Computed values

r2SCAN+rVV10 gives NiRhBi$_4$ in P2$_1$/c, monoclinic an E$_{form}$ of 0.0 eV/atom.
r2SCAN+rVV10 predicts that SnF$_2$·H$_2$O in Cm, monoclinic has an E$_{form}$ of -1.7 eV/atom.
r2SCAN+rVV10 predicts that Li2AgAlAs2 in I-42d has an E$_{form}$ of -0.6 eV/atom.
r2SCAN meta-GGA gives VSi4 in C222 an E$_{form}$ of 0.1 eV/atom.
r2SCAN+D4 gives Hf$_2$ON$_2$H$_2$ in R$\bar{3}$m, rhombohedral an E$_{form}$ of -1.4 eV/atom.
r2SCAN meta-GGA predicts that TiVC2 in Fd-3m has an E$_{form}$ of -0.8 eV/atom.
DFT (PBEsol) predicts that Cd2ZnBeTe4 in I-4 has an E$_{form}$ of -0.4 eV/atom.
r2SCAN meta-GGA gives Ba$_4$Ni$_2$Ir$_3$In in P2/m, monoclinic an E$_{form}$ of -0.2 eV/atom.